DFT results

- bcc Fe (Im-3m, no. 229), (110) surface plane, slab thickness = 10.0 Å: DFT-PBEsol (remark: doubtful: it includes the strain energy of another functional's geometry) surface energy 2.9 J/m² [measured: Fe (Im-3m): mean surface energy = 1.95 J/m²]
- alpha-GeSe (Pnma, no. 62), ultrathin sheet, 2 ML: rev-vdW-DF2 (remark: doubtful) cleavage energy 0.5 J/m²